First-principles data

compound & space group & system & method & remark & result & experiment \\
\hline
Hf2ZrSSe5 & Cm & - & rev-vdW-DF2 & - & calculated bandgap energy 0.35 eV & - \\
WNb & - & film, in (100) orientation,, approx. thickness 10 Å, Ta instead of the outermost Nb & DFT (LDA) & - & work function φ 4.27 eV & - \\
Nb$_{3}$VN$_{4}$ & P$\bar{6}$m2 & - & DFT-PBE & - & volume per atom 10.4 Å³ per atom & - \\
ordered InAs$_{0.25}$P$_{0.75}$ & P$\bar{4}$3m & neutral As vacancy defect (VAs), vs. pure elements, 32 atoms/cell & PET-OMat-S+D3(BJ) (machine-learned potential) & - & ΔE$_{f}$ 2.13 eV & - \\
HfZrO4 & P21 & (001) surface, 5.2 Å film & DFT-PBEsol & - & EA 1.60 eV & - \\
YNbO$_{4}$ & P2$_{1}$/c & - & DFT-PBE & - & mean interatomic distance between niobium and its 6 nearest neighbouring atoms 2.013 Å & - \\
LaYNb$_{2}$O$_{8}$ & C2 & substitutional H on the O site (HO) (site 1 of 4), 12.5% H doping & DFT-PBEsol & doubtful: the run may have ended in a false, metastable or unconverged electronic or spin state & calculated largest eigenvalue gap in the neighborhood of the Fermi level 3.155 eV; calculated electronic gap between occupied and empty levels 0.000 eV & - \\
perovskite KNiF$_{3}$ & Pm$\bar{3}$m & substitutional Ba on the K site (BaK), 25% Ba doping & AM05+U & - & maximum local spin moment 1.651 μB & - \\
ScIn3N4 & Pm & Hf substituting for Sc, 1 in 4 & DFT (r2SCAN) & - & unit-cell parameter a 5.669 Å; cell length b 3.558 Å; length of lattice vector c 6.137 Å; average nearest-neighbor distance at the 4-coordinate dopant site 2.064 Å; atomic volume change ΔΩ/Ω$_{0}$ 0.818 % & - \\
Al$_{2}$InGaTeSe$_{3}$ & Cm & - & HSE06@PBE & - & calculated bandgap energy 1.59 eV & - \\
SiGeN$_{2}$O(100) surface & P2$_{1}$ & 19.3 Å thick & HSE06@PBE & - & ionization potential (IP) 7.77 eV & - \\
ordered Sn$_{0.25}$Ge$_{0.125}$Si$_{0.625}$ & Cm & neutral Si self-interstitial (Si$_{\mathrm{i}}$), vs. pure elements, 32 atoms/cell & DFT-PBE & - & ΔE$_{f}$ 2.46 eV & - \\
IrPtSi$_{2}$(010) surface & Pmc2$_{1}$ & 18.1 Å thick & DFT (LDA) & doubtful: it includes the strain energy of another functional's geometry & surface energy σ 2.70 J/m^2 & - \\
Zr$_{2}$PtCu(110) surface & P4/mmm & 4.7 Å thick & DFT-PBEsol & - & surface energy σ 1.76 J/m^2 & - \\
NbSSe & P6$_{3}$mc & 2D form, 2L & rev-vdW-DF2 & doubtful & work function φ 6.15 eV & - \\
Rh$_{3}$Cu$_{2}$Pd & P$\bar{6}$2m & - & DFT-PBE & - & volume per atom 13.8 Å³ per atom & - \\
rutile-type ZrO$_{2}$(001) surface & P4$_{2}$/mnm & 6.5 Å thick & DFT-PBE & doubtful: it includes the strain energy of another functional's geometry & surface energy σ 1.34 J/m^2 & ZrO2 (phase not stated): mean surface energy = 0.6 J/m² \\
A15 Ti3Hg & Pm-3n & - & DFT-PBE & - & density of states within about 0.4 eV of the Fermi energy 1.111 states/eV per atom & - \\
AlS & - & Sn substituting for Al in a sheet, 1 in 18 & DFT (LDA) & doubtful & work function φ 4.36 eV & - \\
TaSiC$_{2}$ & P$\bar{4}$m2 & - & DFT-PBEsol & - & unit-cell parameter a 3.206 Å; length of lattice vector c 4.766 Å; theoretical density 7.900 g/cm³; avg. NN distance r$_{NN}$ 1.963 Å; mean interatomic distance between tantalum and its 4 nearest neighbouring atoms 2.073 Å & - \\
ordered MgS$_{0.8}$Te$_{0.2}$(11$\bar{2}$0) surface & R$\bar{3}$m & 5.7 Å thick & DFT-PBEsol & - & surface energy σ 0.94 J/m^2 & - \\
KSn₂AsBr₂ & #187 & (112̄0)-oriented surface, 6.3 Å slab & SCAN & - & EA 4.19 eV & - \\
AlVRe2 & F-43m & - & PET-OMAD-S (machine-learned potential) & - & polycrystalline transverse sound velocity 2.261 km s⁻¹; θ$_{D}$ from elastic constants 315.6 K & - \\
In3AlO6 & R3 & - & DFT-PBEsol & - & calculated largest eigenvalue gap in the neighborhood of the Fermi level 1.536 eV; calculated electronic gap between occupied and empty levels 1.536 eV & - \\